First-principles data

volume diffusion of palladium in iridium was studied in GGA-PBEsol (remark: the same calculation in r2SCAN missed its lab check), where its energy of the substitutional Pd above the most stable state of Pd there equals 0.00 eV and its energy of the pair of substitutional Pd and a vacancy on Ir sites above the most stable state of Pd there equals 1.80 eV.